At the OFR2 level, Sn3Cu7Ni2 (space group P3m1) (under 20 GPa) shows an average DOS within approximately ±0.4 eV of the Fermi level of 0.290 states/eV per atom.